Calculated properties

Cd5Pb3S2Se2Te4 in Fmmm was studied in PBEsol, where its ΔHf equals -0.31 eV atom⁻¹.

Within SG4, BaCa2Zn11 in Immm is found to have a ΔHf of -0.19 eV atom⁻¹.

BeHgS₂ in R3m was studied in PBEsol, where its ΔHf equals -0.52 eV atom⁻¹.

Within r2SCAN, YAl₃N₄ in Pm3̄m is found to have a ΔHf of -1.14 eV atom⁻¹.

Zr₂PtPdGa₂ in P6̄m2 was studied in MACE-MPA-0 (machine-learned potential), where its ΔHf equals -0.85 eV atom⁻¹.

ordered TaMo₀.₅W₀.₅Ir₃Co₃ in Imm2 was studied in r2SCAN (remark: doubtful: the cells may be in different spin or electronic states, so their differences needn't come from the stated change), where its ΔHf equals -0.24 eV atom⁻¹.

Within PBEsol, SrCe2Au6Ge6 in Fmmm is found to have a ΔHf of -0.53 eV atom⁻¹.

Within HSE06, Ga2SiTe in I-42d is found to have a ΔHf of -0.21 eV atom⁻¹.

Bi₃SeS₃ in P2₁/m was studied in rev-vdW-DF2 (remark: doubtful: it includes the strain energy of another functional's geometry), where its ΔHf equals -0.33 eV atom⁻¹.

Within MACE-MPA-0 (machine-learned potential), zircon-type scandium orthoarsenate in I4₁/amd is found to have a ΔHf of -2.40 eV atom⁻¹.

La2Pd6Al in R-3m was studied in HSE06 (remark: doubtful: it includes the strain energy of another functional's geometry), where its ΔHf equals -1.06 eV atom⁻¹.

Mo₅Ir₄Rh in P4/mmm was studied in HSE06 (remark: doubtful: it includes the strain energy of another functional's geometry), where its ΔHf equals -0.32 eV atom⁻¹.

InGaTe₃ in P2₁/c was studied in LDA (remark: doubtful: it includes the strain energy of another functional's geometry), where its ΔHf equals -0.25 eV atom⁻¹.

Within PBEsol, ordered BiSbAs₀.₅P₁.₅ in Cm is found to have a ΔHf of 0.05 eV atom⁻¹.

Within r2SCAN, Pb4SnS3Se2 in Imm2 is found to have a ΔHf of -0.62 eV atom⁻¹.

Within TPSS, Ti₅Pd in Cmmm (remark: doubtful: it includes the strain energy of another functional's geometry) is found to have a ΔHf of -0.18 eV atom⁻¹.

TiVS₃ in P2₁/m was studied in MACE-MPA-0 (machine-learned potential), where its ΔHf equals -1.21 eV atom⁻¹.

Within r2SCAN, CuPt-ordered GaP₀.₅As₀.₅ is found to have a ΔHf of -0.48 eV atom⁻¹.

ScPd₄ZnInGa in Immm was studied in MACE-MPA-0 (machine-learned potential) (remark: doubtful: it relaxed to a cell whose proportions differ from the given one's by over 8%), where its ΔHf equals -0.66 eV atom⁻¹.

ordered LaCuAl₀.₅Ga₂.₅ in Amm2 was studied in r²SCAN+D3(BJ)-ATM+SOC, where its ΔHf equals -0.58 eV atom⁻¹.

Within PBEsol, La3Ag2NiGa3 in P-62m is found to have a ΔHf of -0.48 eV atom⁻¹.

Ge₅Si in C2/m was studied in mBEEF (remark: doubtful: it includes the strain energy of another functional's geometry), where its ΔHf equals 0.01 eV atom⁻¹.

Within PET-MAD-S 1.6 (machine-learned potential), TlAuI₆ in C2/m is found to have a ΔHf of -0.38 eV atom⁻¹.

Within r2SCAN, Ti₄Ir₂Co₄NiPtAl₄ in I4̄2m is found to have a ΔHf of -0.84 eV atom⁻¹.

Within BEEF-vdW, TiCo3Al2 in Cmmm (remark: doubtful: it includes the strain energy of another functional's geometry) is found to have a ΔHf of -0.57 eV atom⁻¹.

Within BLYP, CaLa₂Te₃ in P3̄m1 (remark: doubtful: it includes the strain energy of another functional's geometry) is found to have a ΔHf of -1.62 eV atom⁻¹.

Within HSE06, BaPt₂P₃ in P2₁/c (remark: doubtful: it includes the strain energy of another functional's geometry) is found to have a ΔHf of -1.09 eV atom⁻¹.

CaPtAl₄ in Cmcm was studied in HSE06 (remark: doubtful: it includes the strain energy of another functional's geometry), where its ΔHf equals -0.69 eV atom⁻¹.

Within r²SCAN+D3(BJ), Zr2TaSnSe8 in Pm is found to have a ΔHf of -1.10 eV atom⁻¹.

Ba₅Bi₂O₂ in C2/m was studied in PBEsol, where its ΔHf equals -1.69 eV atom⁻¹.

SrPd4Bi2 in I4/mcm was studied in r2SCAN, where its ΔHf equals -0.50 eV atom⁻¹.

Al₃PAs₂ in Cmc2₁ was studied in PBEsol, where its ΔHf equals -0.48 eV atom⁻¹.